| Crystal | Symmetry | Theory | Result | experiment |
|---|---|---|---|---|
| delta-U2Ti | - | r²SCAN | density 16.00 g/cm³; energy above competing phases -99 meV/atom; cohesive energy 5.30 eV/atom; states at Fermi level 1.39 per eV per atom | density = 15.2 g/cm³ |
| ScIr3 | P4/mmm | r²SCAN | energy above competing phases 35 meV/atom; cohesive energy 6.97 eV/atom; states at Fermi level 0.82 per eV per atom | - |
| BeB2O4 | Iba2 | HSE06 | calculated least direct gap 8.70 eV | - |
| Cs6PtTe2 | Fm-3m | PBE | net magnetic moment 0.00 μB per atom | - |